{"formula": "(110)-oriented zinc-blende CdS surface", "case": "10.4 Å film", "xc": "PBE+D3", "remark": "doubtful: it includes the strain energy of another functional's geometry", "surface energy [J/m²]": 0.57}